Simulation summary

We ran Stillinger-Weber (force field) on Cd₅SSeTe₃ [R3m, No. 160] (R3m ordered phase, 21% dissimilar pairs) and found that its energy relative to the R3m ordering with 14% unlike pairs is 0.017 meV per atom.